Computed values

Compound & Space group & Theory & Shifted branch point energy E_BP above the conduction band edge [eV] \\
\hline
ZnIn2GeN4 & I-42m, no. 121 & derived from HSE06 and from an estimate of the branch point (r2SCAN) & 0.36 \\
MgZnSe2 & I-42d & derived from HSE06 and from an estimate of the branch point (r2SCAN) & -1.067 \\
beta-Sr2SiO4 & P21/c, no. 14 & derived from HSE06 and from an estimate of the branch point (r2SCAN) & -2.826 \\
SrP3 (strontium phosphide) & C2/m, no. 12 & derived from HSE06 and from an estimate of the branch point (r2SCAN+rVV10) & -0.918 \\
GeSi7 & P-43m & derived from HSE06 and from an estimate of the branch point (r2SCAN) & -0.832 \\
Sr3Ga2O6 & I4/mmm & derived from HSE06 and from an estimate of the branch point (r2SCAN) & -0.099 \\
Ba2CaP2 (barium calcium phosphide) & Cmcm, no. 63 & derived from HSE06 and from an estimate of the branch point (r2SCAN+rVV10) & -0.583 \\
Ga2GeO5 & Pnnm, no. 58 & derived from HSE06 and from an estimate of the branch point (r2SCAN) & -0.761 \\